Calculated properties

| crystal | space group | method | result |
|---|---|---|---|
| tetragonal intermetallic MnCo₄ | I4/m, tetragonal | r2SCAN | site moments (Mn) 3.42 μB; site moments (Co) 1.92 μB |
| monoclinic potassium strontium palladium oxide (K₃Sr₂PdO₆) | C2/m, monoclinic | r2SCAN | site moments (Pd) 0.31 μB |
| monoclinic rubidium lead plutonium bromide (Rb₂PbPuBr₈) | P2/m, monoclinic | r2SCAN+rVV10 | site moments (Pu) 4.04 μB |
| K2MoCl2F4 | C2/m | r2SCAN+U | site moments (Mo) 1.06 μB |
| monoclinic cesium cerium titanium sulfide (Cs₂Ce₂TiS₆) | C2/m, monoclinic | r2SCAN+rVV10 | site moments (Ce) 0.92 μB; site moments (Ti) 0.13 μB |
| monoclinic strontium cobalt platinum oxide (Sr₃CoPtO₆) | C2/c, monoclinic | r2SCAN+U | site moments (Co) 2.61 μB |
| triclinic C₈H₇EuO₉S | P1̄, triclinic | r2SCAN+rVV10 | site moments (Eu) 6.00 μB |
| Ce4UO8S2 | R-3m | r2SCAN+rVV10 | site moments (U) 0.89 μB |
| AgCoCrF6 | P-31c | r2SCAN+U | site moments (Co) 2.65 μB; site moments (Cr) 2.42 μB; site moments (F) 0.04 μB |
| BaCuF6 | R-3m | r2SCAN | site moments (Cu) 0.65 μB; site moments (F) 0.05 μB |
| rhombohedral CaCl₃F₁₂ | R3c, rhombohedral | r2SCAN | site moments (Cl) 0.08 μB |
| rhombohedral manganese cobalt aluminum germanide (Mn₂Co₄AlGe) | R3̄m, rhombohedral | r2SCAN | site moments (Mn) 3.01 μB; site moments (Al) -0.10 μB; site moments (Ge) -0.05 μB |
| orthorhombic RbEuSiS₄ | P2₁2₁2₁, orthorhombic | r2SCAN+rVV10 | site moments (Eu) 6.34 μB |
| monoclinic Cs₂Cu(SeO₄)₂·4H₂O | P2₁/c, monoclinic | r2SCAN | site moments (Cu) 0.73 μB |
| tetragonal intermetallic CoNi₃Pt₄ | I4/mmm, tetragonal | r2SCAN | site moments (Co) 2.24 μB; site moments (Pt) 0.40 μB |
| Cs2K3PuO6 | C2/m | r2SCAN | site moments (Pu) 1.20 μB |
| trigonal intermetallic ScHf₂Co₃ | P3̄m1, trigonal | r2SCAN | site moments (Sc) -0.25 μB |
| triclinic Cu₂U₃O₈(CO₃)₂(OH)₂·4H₂O | P1̄, triclinic | r2SCAN+U+rVV10 | site moments (Cu) 0.75 μB |
| tetragonal Ag₅OF₄ | I4/m, tetragonal | r2SCAN | site moments (O) 0.32 μB; site moments (F) 0.03 μB |
| Mn2Rh3Ge | P-3m1 | r2SCAN | site moments (Mn) 3.87 μB; site moments (Ge) -0.04 μB |
| Y3VCo8 | R3m | r2SCAN | site moments (V) -1.28 μB |
| Ac3Cu2AmO8 | P4mm | r2SCAN | site moments (Am) 5.16 μB |
| orthorhombic lithium actinium plutonium nitride (LiAcPu₂N₄) | Cmcm, orthorhombic | r2SCAN | site moments (Pu) 3.62 μB |
| Y6RhAl2 | P-62m | r2SCAN | site moments (Rh) 0.06 μB; site moments (Al) -0.10 μB |